{"formula": "Y₃AgZn₂(110) surface", "sg": "P4/mmm, No. 123", "case": "5.0 Å thick film", "xc": "r2SCAN meta-GGA", "surface formation energy [J m⁻²]": 1.2}
{"formula": "xenotime-type scandium arsenate(110) surface", "case": "9.5 Å thick film", "xc": "r2SCAN meta-GGA", "surface formation energy [J m⁻²]": 1.0}
{"formula": "V₂NiSi₂(001) surface", "sg": "C2/m, No. 12", "case": "22.8 Å thick film", "xc": "PET-OMat-S (machine-learned potential)", "surface formation energy [J m⁻²]": 2.2}
{"formula": "Mn6Co5Pt", "sg": "Immm", "case": "(001) surface, 18.2 Å film", "xc": "HISS", "remark": "doubtful: it includes the strain energy of another functional's geometry", "surface formation energy [J m⁻²]": 0.9}
{"formula": "Ca₂Hf₃O₈(100) surface", "sg": "C2/m, No. 12", "case": "5.2 Å thick film", "xc": "MACE-MPA-0 (machine-learned potential)", "surface formation energy [J m⁻²]": 0.8}
{"formula": "hafnium oxide (HfO₂)", "sg": "Pmn2₁, No. 31", "case": "(100) surface, 3.4 Å thick film", "xc": "HSE06 hybrid DFT", "surface formation energy [J m⁻²]": 1.3}
{"formula": "LaZnAl(110) surface", "sg": "C2/m, No. 12", "case": "15.8 Å thick film", "xc": "r2SCAN meta-GGA", "surface formation energy [J m⁻²]": 1.3}
{"formula": "cubic calcium hexafluorozirconate(001) surface", "case": "8.5 Å thick film", "xc": "HSE06 hybrid DFT", "surface formation energy [J m⁻²]": 0.3}
{"formula": "Pt₃S₂Se₂Te₂(110) surface", "sg": "C2/m, No. 12", "case": "11.0 Å thick film", "xc": "r2SCAN meta-GGA", "remark": "doubtful: it includes the strain energy of another functional's geometry", "surface formation energy [J m⁻²]": 0.8}
{"formula": "Pu2Pt", "sg": "Pnma", "case": "(001) surface, 18.4 Å film", "xc": "DFT-LDA", "remark": "doubtful: it includes the strain energy of another functional's geometry", "surface formation energy [J m⁻²]": 1.3}
{"formula": "MgHf2C", "sg": "R3m", "case": "(11-20) surface, 8.1 Å film", "xc": "HSE06 hybrid DFT", "remark": "doubtful: it includes the strain energy of another functional's geometry", "surface formation energy [J m⁻²]": 2.1}
{"formula": "PdAu4Ag4", "sg": "I4/mmm", "case": "(100) surface, 8.6 Å film", "xc": "MS0", "remark": "doubtful: it includes the strain energy of another functional's geometry", "surface formation energy [J m⁻²]": 1.2}
{"formula": "In₃Al₂N₃P₂(010) surface", "sg": "Cm, No. 8", "case": "3.6 Å thick film", "xc": "optB88-vdW", "remark": "doubtful: it includes the strain energy of another functional's geometry", "surface formation energy [J m⁻²]": 0.8}
{"formula": "BeZnTe₂(010) surface", "sg": "Cm, No. 8", "case": "10.3 Å thick film", "xc": "HSE06 hybrid DFT", "surface formation energy [J m⁻²]": 0.3}
{"formula": "Zr₅Mo(101) surface", "sg": "P4/mmm, No. 123", "case": "6.4 Å thick film", "xc": "DFT-LDA", "remark": "doubtful: it includes the strain energy of another functional's geometry", "surface formation energy [J m⁻²]": 2.1}
{"formula": "calcium chloride (CaCl₂)", "sg": "P4₂/mnm, No. 136", "case": "(101) surface, 3.5 Å thick film", "xc": "r2SCAN+D3(BJ)", "surface formation energy [J m⁻²]": 0.4}